First-principles data

PBE0-D3(BJ)//ωB97X-D3(BJ) run on dissociation of an isolated SiOCl2 molecule into SiCl2 and O⁻ upon capture of a free electron (remark: not checked against measurements) finished: thermochemical onset at 0 K = 3.97 eV
scalar-relativistic MP2 run on an isolated pair of neutral He and Cd atoms, lowest electronic state found, relative to the separate atoms (remark: not checked against measurements) finished: pair potential V(r) at r = 0.3 Å = 847.9 eV, pair potential V(r) at r = 0.35 Å = 585.3 eV, pair potential V(r) at r = 0.4 Å = 412.3 eV, pair potential V(r) at r = 0.45 Å = 297.0 eV, pair potential V(r) at r = 0.5 Å = 219.0 eV, pair potential V(r) at r = 0.6 Å = 127.0 eV
r2SCAN+rVV10 on rescaled rev-vdW-DF2 geometries run on Cu_Ta in TaSi2(10-12) (Si-terminated, site depth 4.2 Å) (remark: the same calculation in rev-vdW-DF2 missed its lab check on pure metals) finished: substitution energy of Cu for Ta relative to bulk Cu and bulk Ta = 3.66 eV
ωB97M-V//ωB97X-D3(BJ) run on reaction TiO(OH)(g) + e⁻ → TiO⁺(g) + OH⁻(g) + e⁻ (remark: not checked against measurements) finished: thermochemical onset at 0 K = 9.75 eV
DFT-r2SCAN run on Mo (molybdenum) [Im-3m], fully relaxed (110)[1-11] shear deformation finished: strain along the plane normal under 18.8% shear = 2.9 %, strain along the plane normal under 21% shear = 3.5 %, strain along the plane normal under 24.5% shear = 4.3 %
detailed balance with unit sticking on RPBE//rev-vdW-DF2 run on CH3/δ-Ni2Si(100) (Ni-terminated, axes b < a < c) (remark: the same calculation in rev-vdW-DF2 missed its lab check on binding energies) finished: log10 k_des(200 °C) in s⁻¹ = 0.4, log10 k_des(300 °C) in s⁻¹ = 3.2, log10 k_des(400 °C) in s⁻¹ = 5.2
a collision-limit estimate on ωB97M(2)//PBE0-D3(BJ) run on gas-phase reaction Cr(OAc)3 → Cr(OAc)2 + OAc (remark: not checked against measurements) finished: maximum possible log10 k∞ at 200 °C, k∞ in s⁻¹ = -19.8, maximum possible log10 k∞ at 300 °C, k∞ in s⁻¹ = -12.9, maximum possible log10 k∞ at 400 °C, k∞ in s⁻¹ = -8.1
transition-state theory on rev-vdW-DF2//r2SCAN+rVV10 run on W(110) (clean surface), ZrCl4 adsorbed on a full inhibitor layer of aniline (bound by aniline → C6H6N* + ½ H2; 2.0 per nm²), 1.48 nm² periodic slab, gas held at 10 Pa (remark: not checked against measurements; the reference layer relaxed to a lower form; with estimated vibrations) finished: common logarithm of the fraction of sites occupied by the intact molecule at equilibrium at 250 °C, disregarding reactions = 0.0
rev-vdW-DF2 run on adlayer of NbCp on Si-terminated NbSi2(10-12), supercell area of 1.53 nm² finished: Φ(θ = 0.7 nm⁻²) = 4.38 eV, average net Bader charge on each adsorbate at 0.7 nm^-2 = 0.70 e, Φ(θ = 1.3 nm⁻²) = 4.10 eV, average net Bader charge on each adsorbate at 1.3 nm^-2 = 0.65 e
transition-state theory on ωB97M-V//r2SCAN+rVV10 run on amorphous SiO2 with 4.1 OH per nm², tetrakis(dimethylamido)hafnium adsorbed on a full inhibitor layer of dichlorodimethylsilane (bound by SiMe2Cl2 + H* → SiC2H6Cl* + HCl; 2.8 per nm²), 1.45 nm² cell (remark: not checked against measurements; one patch of a glass that a learned potential made; the slab has a lower form; with estimated vibrations) finished: decadic logarithm of the molecular desorption rate constant in s⁻¹ at 150 °C = 11.4, decadic logarithm of the molecular desorption rate constant in s⁻¹ at 250 °C = 12.9
scalar-relativistic r2SCAN run on isolated system of one neutral lithium atom and one neutral tantalum atom, lowest-lying state found, unrestricted orbitals finished: net number of unpaired spins at a separation of 1.6 Å = 4, net number of unpaired spins at a separation of 1.8 Å = 4, net number of unpaired spins at a separation of 2 Å = 4, net number of unpaired spins at a separation of 2.2 Å = 4
DFT-PBEsol run on In3 on S-deficient monolayer MoS2 (freestanding, one S vacancy per 16 top S sites), before reaction with the surface (remark: the same calculation in r2SCAN+rVV10 missed its lab check; only one of the forms has an atom in the vacancy; a much lower form may have been missed; the heaped form may be barely stable, or a saddle; the flat form isn't level) finished: energy of the heaped or upright form less the flat-lying form = 2.40 eV
r2SCAN+rVV10 run on Bi-doped m-Hf0.5Zr0.5O2 (P21/c), 18.8 cat% Bi, with 4.69% compensating O vacancies, 0 GPa, Hf13Zr13Bi6O61 quasirandom supercell, single configuration (remark: not checked against measurements) finished: arithmetic mean of the Voigt and Reuss bulk moduli = 182 GPa, VRH shear modulus = 73 GPa
B2GP-PLYP-D3(BJ)//ωB97X-D3(BJ) run on gas-phase EI fragmentation pathway SnF2(NH2)2 + e⁻ → SnF(NH2)2 + F⁺ + 2e⁻ (remark: not checked against measurements) finished: thermochemical onset at 0 K = 22.20 eV
DFT (LDA) run on t-phase ZrO2 (P42/nmc) with 6.25% B (cation-site basis) and 1.56% compensating O vacancies (O-site basis), 0 GPa, Zr30B2O63 quasirandom supercell, single configuration (remark: not checked against measurements; the tetragonal cell is distorted, and is tetragonal only on average) finished: average ion-clamped dielectric constant ε∞ = 5.37
ωB97X-D3(BJ) run on gaseous SiCl2(thf), name: dichloro(tetrahydrofuran)silicon finished: minimum center–ligand bond length r(Si–Cl) = 2.121 Å, maximum centre-to-ligand Si–Cl distance = 2.147 Å, d(Si–O) = 1.964 Å, angle between two Si–Cl bonds = 99 deg, minimum bond angle θ(Cl–Si–O) = 91 deg, maximum Cl-Si-O angle = 92 deg